The (110) face of AgSn4Se5 [I4/m, tetragonal] (19.6 Å film) was studied in PBEsol, where its work function Φ equals 4.5 eV.
Within PBEsol, a Fe dopant on a Ni site in Pt7Ni [Fm-3m, cubic] (1 in 4) is found to have a density of states within about 0.4 eV of the Fermi energy of 1.352 states/eV per atom, a near-EF spin polarization of -19.20 %, a net μ_spin per cell of 10.16 Bohr magnetons and a largest single-site spin moment (m_max) of 3.320 Bohr magnetons.
Within HISS+SOC, the (010) face of Cd2HgO3 [Imm2, orthorhombic] (16.2 Å film) is found to have an IP of 6.8 eV.
Within SG4, Ta2WTe4S2 [Cm] (remark: doubtful: it includes the strain energy of another functional's geometry) is found to have a ΔEf of -0.5 eV per atom.
A sheet of Cu2HfSe3 [P21/m] (1 layer) was studied in r2SCAN+D3(BJ), where its harmonic mean of the directional hole effective masses equals 0.554 m_0.
Within r²SCAN, neutral In on the La site in La3RhIn3Si2 [P31m, trigonal] (27-atom cell) (remark: doubtful: the average over energy may be far from the value at the Fermi level itself, and can even change the other way) is found to have a density of states within about 0.4 eV of the Fermi energy of 0.398 states/eV per atom.
Within optB86b-vdW, the (100) face of dibismuth triselenide [P21/m, monoclinic] (7.2 Å film) is found to have an IP of 5.8 eV.
A Nb dopant on a W site (site 1 of 3) in TaW3S5Se3 [P3m1, trigonal] (1 in 9) was studied in rVV10, where its density of states within about 0.4 eV of the Fermi energy equals 0.289 states/eV per atom.